First-principles data

## am-Ga₂O₃, O atom (bonded to 3 Ga; 3.10 Å from the defect) at interstitial H (charge -1; as a hydroxyl; nearest metals Ga at 2.5 Å, Ga at 2.5 Å, Ga at 2.8 Å, Ga at 2.9 Å and Ga at 3.1 Å)
LAK on r²SCAN geometries results
remark: such values missed their lab check; a learned potential made the glass; metals trap two of the electrons
¹⁷O quadrupole coupling constant (C_Q): 5.59 MHz

## amorphous In-Ga oxide (In:Ga = 1:2), O atom (bonded to 2 In and 2 Ga; 2.48 Å from the defect) at an O vacancy holding one H (charge -1; as H on metal; the missing O was bonded to 1 In and 2 Ga; nearest metals Ga at 1.5 Å, In at 1.6 Å, Ga at 2.3 Å, Ga at 3.3 Å and In at 3.4 Å)
HSE06 on r²SCAN geometries results
remark: such values missed their lab check; a learned potential made the glass; metals trap two of the electrons, and in HSE06 such forms are almost never as stable as charge +1
¹⁷O quadrupole coupling constant (C_Q): -1.73 MHz

## amorphous In-Zn oxide (In:Zn = 2:1), O atom (bonded to 2 In and 2 Zn; 2.90 Å from the defect) at an O vacancy holding two H (charge 0; as two H on metals; the missing O was bonded to 2 In and 2 Zn; nearest metals Zn at 2.1 Å, In at 2.3 Å, In at 2.5 Å, In at 3.0 Å and Zn at 3.3 Å)
HSE06 on r²SCAN geometries results
remark: such values missed their lab check; a learned potential made the glass; includes a lasting rearrangement of the glass; the sign means little, as η is near 1
¹⁷O quadrupole coupling constant (C_Q): 1.43 MHz

## amorphous indium gallium zinc oxide with an atomic ratio of In:Ga:Zn = 1:3:6, O atom (bonded to 1 Ga and 3 Zn; 2.65 Å from the defect) at an O vacancy holding one H (charge -1; as H on metal; the missing O was bonded to 2 Ga and 1 Zn; nearest metals Ga at 1.7 Å, Zn at 1.9 Å, Ga at 2.5 Å, Zn at 3.2 Å and Ga at 3.3 Å)
DFT-r2SCAN results
remark: such values missed their lab check; a learned potential made the glass; it may ionize in a larger cell; metals trap two of the electrons, and in HSE06 such forms are almost never as stable as charge +1
¹⁷O quadrupole coupling constant (C_Q): 3.27 MHz
quadrupolar asymmetry: 0.56

## amorphous InGaZnO4, O atom (bonded to 2 Ga and 1 Zn; 3.09 Å from the defect) at an O vacancy with one H 2.2 Å away (charge -1; as H on metal; the missing O was bonded to 1 Ga and 2 Zn; the metals nearest to the vacant site are Zn at 1.6 Å, Ga at 1.7 Å, Zn at 1.7 Å, Zn at 2.7 Å and Zn at 3.3 Å)
HSE06 on r²SCAN geometries results
remark: such values missed their lab check; a learned potential made the glass; it may ionize in a larger cell; metals trap two of the electrons, and in HSE06 such forms are almost never as stable as charge +1
¹⁷O quadrupole coupling constant (C_Q): 4.57 MHz

## am-In₂O₃, O atom (bonded to 4 In; 3.00 Å from the defect) at interstitial H (charge +1; as a hydroxyl; nearest metals In at 2.4 Å, In at 2.7 Å, In at 2.8 Å, In at 2.9 Å and In at 3.7 Å)
HSE06 on r²SCAN geometries results
remark: such values missed their lab check; a learned potential made the glass
¹⁷O quadrupole coupling constant (C_Q): 2.65 MHz

## amorphous In-Ga-Zn oxide (In:Ga:Zn = 10:1:1), O atom (bonded to 4 In; 3.95 Å from the defect) at interstitial H (charge -1; as H on metal; nearest metals In at 1.8 Å, Zn at 2.7 Å, In at 2.9 Å, In at 3.3 Å and Ga at 3.3 Å)
HSE06 on r²SCAN geometries results
remark: such values missed their lab check; a learned potential made the glass; the structure isn't a minimum in HSE06; usually not the lowest form at this charge
¹⁷O quadrupole coupling constant (C_Q): -1.38 MHz

## amorphous indium gallium zinc oxide with an atomic ratio of In:Ga:Zn = 4:2:3, O atom (bonded to 2 In, 1 Ga and 1 Zn; 2.82 Å from the defect) at an O vacancy with one H 3.4 Å away (charge -1; as H on metal; the missing O was bonded to 1 In, 1 Ga and 2 Zn; the metals nearest to the vacant site are In at 1.4 Å, In at 2.1 Å, In at 2.1 Å, Zn at 3.0 Å and Ga at 3.4 Å)
HSE06 on r²SCAN geometries results
remark: such values missed their lab check; a learned potential made the glass; metals trap two of the electrons, and in HSE06 such forms are almost never as stable as charge +1
¹⁷O quadrupole coupling constant (C_Q): -2.34 MHz

## amorphous Ga-Zn oxide (Ga:Zn = 2:1), O atom (bonded to 1 Ga and 3 Zn; 3.44 Å from the defect) at interstitial H (charge +1; as a hydroxyl; nearest metals Ga at 2.3 Å, Zn at 2.6 Å, Zn at 2.6 Å, Ga at 3.1 Å and Zn at 3.1 Å)
HSE06 on r²SCAN geometries results
remark: such values missed their lab check; a learned potential made the glass
¹⁷O quadrupole coupling constant (C_Q): 3.68 MHz

## amorphous Ga-Zn oxide (Ga:Zn = 1:1), O atom (bonded to 3 Ga; to 2 Ga and 1 Zn without the defect; 1.54 Å from the defect) at an O vacancy (charge +2; the missing O was bonded to 2 Ga and 1 Zn; nearest metals Ga at 1.7 Å, Ga at 2.0 Å, Zn at 2.3 Å, Ga at 2.6 Å and Ga at 2.7 Å)
HSE06 on r²SCAN geometries results
remark: such values missed their lab check; a learned potential made the glass
¹⁷O quadrupole coupling constant (C_Q): 5.40 MHz

## amorphous indium zinc oxide with an atomic In:Zn ratio of 1:3, O atom (bonded to 4 Zn; 3.59 Å from the defect) at interstitial H (charge -1; as a hydroxyl; nearest metals Zn at 2.5 Å, Zn at 2.6 Å, Zn at 2.7 Å, Zn at 2.7 Å and In at 2.9 Å)
LAK on r²SCAN geometries results
remark: such values missed their lab check; a learned potential made the glass; it may ionize in a larger cell; metals trap two of the electrons, and in HSE06 such forms are almost never as stable as charge +1; includes a lasting rearrangement of the glass
¹⁷O quadrupole coupling constant (C_Q): 2.68 MHz

## amorphous gallium zinc oxide with an atomic Ga:Zn ratio of 1:2, O atom (bonded to 2 Ga and 2 Zn at 1.89 to 2.15 Å), pristine, quenched model 7
r²SCAN with semicore states results
remark: such values missed their lab check; a learned potential made the glass
¹⁷O quadrupole coupling constant (C_Q): 4.37 MHz

## amorphous In-Ga-Zn oxide (In:Ga:Zn = 5:1:3), O atom (bonded to 2 In and 2 Zn; 2.75 Å from the defect) at an O vacancy holding one H (charge +1; as H on metal; the missing O was bonded to 2 In and 2 Zn; nearest metals In at 1.9 Å, Zn at 2.0 Å, Zn at 2.4 Å, In at 2.6 Å and Ga at 3.5 Å)
HSE06 on r²SCAN geometries results
remark: such values missed their lab check; a learned potential made the glass
¹⁷O quadrupole coupling constant (C_Q): 2.66 MHz

## amorphous indium gallium oxide with an atomic In:Ga ratio of 1:5, O atom (bonded to 3 Ga; 2.64 Å from the defect) at an O vacancy holding one H (charge -1; as H on metal; the missing O was bonded to 3 Ga; nearest metals Ga at 1.4 Å, Ga at 1.9 Å, Ga at 2.0 Å, Ga at 3.2 Å and Ga at 3.5 Å)
HSE06 on r²SCAN geometries results
remark: such values missed their lab check; a learned potential made the glass; metals trap two of the electrons, and in HSE06 such forms are almost never as stable as charge +1
¹⁷O quadrupole coupling constant (C_Q): 5.39 MHz

## amorphous indium zinc oxide with an atomic In:Zn ratio of 5:1, O atom (bonded to 4 In; 3.86 Å from the defect) at interstitial H (charge -1; as H on metal; nearest metals In at 1.7 Å, In at 1.8 Å, In at 2.7 Å, Zn at 3.4 Å and Zn at 3.6 Å)
LAK on r²SCAN geometries results
remark: such values missed their lab check; a learned potential made the glass; usually not the lowest form at this charge
¹⁷O quadrupole coupling constant (C_Q): 1.36 MHz

## amorphous indium gallium zinc oxide with an atomic ratio of In:Ga:Zn = 4:1:1, O atom (bonded to 2 In, 1 Ga and 1 Zn; 2.99 Å from the defect) at an O vacancy holding one H (charge -1; as H on metal; the missing O was bonded to 1 In and 2 Ga; nearest metals Ga at 1.6 Å, In at 1.7 Å, Ga at 2.1 Å, In at 3.5 Å and In at 3.6 Å)
LAK on r²SCAN geometries results
remark: such values missed their lab check; a learned potential made the glass; it may ionize in a larger cell; metals trap two of the electrons, and in HSE06 such forms are almost never as stable as charge +1
¹⁷O quadrupole coupling constant (C_Q): 2.48 MHz

## amorphous gallium zinc oxide with an atomic Ga:Zn ratio of 5:1, O atom (bonded to 3 Ga at 1.84 to 1.91 Å), pristine, quenched model 8
LAK on r²SCAN geometries results
remark: such values missed their lab check; a learned potential made the glass
¹⁷O quadrupole coupling constant (C_Q): 3.86 MHz

## amorphous indium gallium zinc oxide with an atomic ratio of In:Ga:Zn = 2:3:1, O atom (bonded to 1 In, 1 Ga and 2 Zn; 3.45 Å from the defect) at an O vacancy with one H 4.2 Å away (charge -1; as H on metal; the missing O was bonded to 2 In and 2 Ga; the metals nearest to the vacant site are In at 1.6 Å, Zn at 1.8 Å, Ga at 1.9 Å, Ga at 3.1 Å and Ga at 3.6 Å)
HSE06 on r²SCAN geometries results
remark: such values missed their lab check; a learned potential made the glass; it may ionize in a larger cell; metals trap two of the electrons, and in HSE06 such forms are almost never as stable as charge +1
¹⁷O quadrupole coupling constant (C_Q): 2.93 MHz

## amorphous indium gallium zinc oxide with an atomic ratio of In:Ga:Zn = 3:2:1, O atom (bonded to 4 In; 3.83 Å from the defect) at interstitial H (charge -1; as a hydroxyl; nearest metals Ga at 2.3 Å, In at 2.3 Å, In at 2.6 Å, In at 2.9 Å and Ga at 2.9 Å)
HSE06 on r²SCAN geometries results
remark: such values missed their lab check; a learned potential made the glass; it may ionize in a larger cell; metals trap two of the electrons, and in HSE06 such forms are almost never as stable as charge +1
¹⁷O quadrupole coupling constant (C_Q): -2.21 MHz

## amorphous indium gallium oxide with an atomic In:Ga ratio of 1:1, O atom (bonded to 2 In and 2 Ga at 1.87 to 2.47 Å), pristine, quenched model 8
r²SCAN with semicore states results
remark: such values missed their lab check; a learned potential made the glass
¹⁷O quadrupole coupling constant (C_Q): -3.44 MHz

## amorphous indium zinc oxide with an atomic In:Zn ratio of 1:2, O atom (bonded to 1 In and 3 Zn; 2.58 Å from the defect) at an O vacancy (charge 0; the missing O was bonded to 4 Zn; nearest metals Zn at 1.4 Å, Zn at 1.6 Å, Zn at 1.7 Å, Zn at 2.3 Å and Zn at 3.1 Å)
HSE06 on r²SCAN geometries results
remark: such values missed their lab check; a learned potential made the glass
¹⁷O quadrupole coupling constant (C_Q): -4.17 MHz

## amorphous indium gallium zinc oxide with an atomic ratio of In:Ga:Zn = 3:1:1, O atom (bonded to 1 In, 1 Ga and 1 Zn; to 2 In, 1 Ga and 1 Zn without the defect; 2.64 Å from the defect) at an O vacancy holding two H (charge 0; as two H on metals; the missing O was bonded to 2 In and 1 Ga; nearest metals In at 1.8 Å, Ga at 2.0 Å, In at 2.9 Å, Zn at 3.1 Å and In at 3.3 Å)
HSE06 on r²SCAN geometries results
remark: such values missed their lab check; a learned potential made the glass; includes a lasting rearrangement of the glass
¹⁷O quadrupole coupling constant (C_Q): 5.56 MHz

## amorphous In-Ga oxide (In:Ga = 3:1), O atom (bonded to 4 In; 2.83 Å from the defect) at an O vacancy (charge 0; the missing O was bonded to 3 In and 1 Ga; nearest metals In at 1.8 Å, In at 2.0 Å, Ga at 2.1 Å, In at 2.7 Å and Ga at 3.7 Å)
HSE06 on r²SCAN geometries results
remark: such values missed their lab check; a learned potential made the glass; it may ionize in a larger cell
¹⁷O quadrupole coupling constant (C_Q): 2.89 MHz

## amorphous indium zinc oxide with an atomic In:Zn ratio of 1:5, O atom (of a hydroxyl; neighbours Zn at 1.94 Å (which has 4 O), In at 2.02 Å (4 O); H at 1.025 Å; 1.02 Å from the defect) at an O vacancy holding two H (charge +2; as one H on metal and a hydroxyl; the missing O was bonded to 2 In and 2 Zn; nearest metals Zn at 1.9 Å, Zn at 1.9 Å, In at 2.6 Å, In at 2.9 Å and Zn at 3.3 Å)
LAK on r²SCAN geometries results
remark: such values missed their lab check; a learned potential made the glass
¹⁷O quadrupole coupling constant (C_Q): 6.80 MHz
quadrupolar asymmetry: 0.26

## amorphous In-Ga-Zn oxide (In:Ga:Zn = 1:2:1), O atom (bonded to 1 In and 2 Ga at 1.85 to 2.19 Å), defect-free, quenched sample 5
r²SCAN with semicore states results
remark: such values missed their lab check; a learned potential made the glass
¹⁷O quadrupole coupling constant (C_Q): -3.68 MHz

## amorphous indium gallium zinc oxide with an atomic ratio of In:Ga:Zn = 2:1:2, O atom (bonded to 1 In, 1 Ga and 1 Zn; 3.84 Å from the defect) at an O vacancy with one H 3.5 Å away (charge -1; as H on metal; the missing O was bonded to 1 In, 1 Ga and 1 Zn; the metals nearest to the vacant site are Zn at 1.7 Å, In at 1.9 Å, In at 2.4 Å, Zn at 3.3 Å and In at 3.4 Å)
DFT-r2SCAN results
remark: such values missed their lab check; a learned potential made the glass; it may ionize in a larger cell; metals trap two of the electrons, and in HSE06 such forms are almost never as stable as charge +1
¹⁷O quadrupole coupling constant (C_Q): 5.34 MHz
quadrupolar asymmetry: 0.38

## amorphous indium gallium zinc oxide with an atomic ratio of In:Ga:Zn = 1:1:4, O atom (bonded to 4 Zn; 3.89 Å from the defect) at interstitial H (charge -1; as H on metal; nearest metals Zn at 1.8 Å, Ga at 1.8 Å, Zn at 2.2 Å, Zn at 2.5 Å and Zn at 2.7 Å)
LAK on r²SCAN geometries results
remark: such values missed their lab check; a learned potential made the glass; usually not the lowest form at this charge
¹⁷O quadrupole coupling constant (C_Q): 2.33 MHz

## amorphous In-Ga-Zn oxide (In:Ga:Zn = 2:1:3), O atom (bonded to 4 In and 1 Zn; 3.00 Å from the defect) at an O vacancy with one H 2.2 Å away (charge -1; as H on metal; the missing O was bonded to 1 Ga and 2 Zn; the metals nearest to the vacant site are In at 1.6 Å, In at 1.8 Å, Ga at 2.5 Å, Zn at 2.6 Å and Zn at 3.2 Å)
LAK on r²SCAN geometries results
remark: such values missed their lab check; a learned potential made the glass; the structure isn't a minimum in HSE06; metals trap two of the electrons, and in HSE06 such forms are almost never as stable as charge +1; includes a lasting rearrangement of the glass
¹⁷O quadrupole coupling constant (C_Q): -0.98 MHz

## amorphous indium gallium oxide with an atomic In:Ga ratio of 2:1, O atom (bonded to 2 In and 2 Ga; 3.35 Å from the defect) at an O vacancy (charge +2; the missing O was bonded to 2 In and 1 Ga; nearest metals Ga at 2.6 Å, In at 2.6 Å, In at 2.8 Å, In at 3.2 Å and In at 3.4 Å)
HSE06 on r²SCAN geometries results
remark: such values missed their lab check; a learned potential made the glass; includes a lasting rearrangement of the glass
¹⁷O quadrupole coupling constant (C_Q): 2.72 MHz

## amorphous In-Ga-Zn oxide (In:Ga:Zn = 1:4:1), O atom (bonded to 2 Ga and 1 Zn; to 2 Ga and 2 Zn without the defect; 2.92 Å from the defect) at an O vacancy (charge 0; the missing O was bonded to 1 Ga and 2 Zn; nearest metals Zn at 1.5 Å, Ga at 1.7 Å, Zn at 1.9 Å, Ga at 3.2 Å and In at 3.6 Å)
HSE06 on r²SCAN geometries results
remark: such values missed their lab check; a learned potential made the glass; includes a lasting rearrangement of the glass
¹⁷O quadrupole coupling constant (C_Q): 5.10 MHz

## amorphous indium gallium zinc oxide with an atomic ratio of In:Ga:Zn = 5:1:6, O atom (bonded to 3 In and 1 Zn; 3.56 Å from the defect) at interstitial H (charge +1; as a hydroxyl; nearest metals Zn at 2.5 Å, Zn at 2.5 Å, Zn at 2.5 Å, Zn at 2.6 Å and Zn at 2.8 Å)
LAK on r²SCAN geometries results
remark: such values missed their lab check; a learned potential made the glass; includes a lasting rearrangement of the glass
¹⁷O quadrupole coupling constant (C_Q): -1.76 MHz

## amorphous gallium zinc oxide with an atomic Ga:Zn ratio of 1:5, O atom (bonded to 2 Ga and 1 Zn; 3.95 Å from the defect) at interstitial H (charge -1; as H on metal; nearest metals Zn at 1.6 Å, Zn at 1.7 Å, Zn at 2.8 Å, Zn at 3.1 Å and Zn at 3.2 Å)
DFT-r2SCAN results
remark: such values missed their lab check; a learned potential made the glass; usually not the lowest form at this charge; includes a lasting rearrangement of the glass
¹⁷O quadrupole coupling constant (C_Q): 4.40 MHz
quadrupolar asymmetry: 0.69